With RPBE//rev-vdW-DF2, we obtain for the loss of one H atom from adsorbed CH₃CC to the Hf/N-terminated HfN(100) surface, leaving CH₂CC* and H* (remark: not checked against measurements) a ΔE_rxn (species adsorbed separately) of -0.03 eV.